Simulation summary

Calculations on L12 trinickel silicide (+1.6% uniaxial strain along [111], other dimensions held) with PET-MAD-S 1.6 (machine-learned potential) (remark: without LO-TO splitting) yield a top zone-centre optical mode of 321 cm⁻¹.

With DFT (PBEsol), we obtain for ScInN$_{2}$ (R$\bar{3}$m, #166) (remark: without LO-TO splitting) a top zone-centre optical mode of 610 cm⁻¹.

Calculations on Al$_{2}$NP (R$\bar{3}$m, #166) with r2SCAN meta-GGA yield a basal-plane ρλ of 13.12 10⁻¹⁶ Ω m² and a c-axis resistivity scaling figure of merit (ρ$_{0λ}$) of 24.86 10⁻¹⁶ Ω m².

With r2SCAN meta-GGA, we obtain for RuNi (R$\bar{3}$m, #166) an atomic volume of 12.2 Å3/atom.